Computed values

DFT (r2SCAN) predicts that Ba8Bi15TaO48 [P312] has a ρ of 6.87 g/cm3, an energy above the convex hull of competing phases of 6 meV/atom and an atomization energy per atom of 4.28 eV/atom.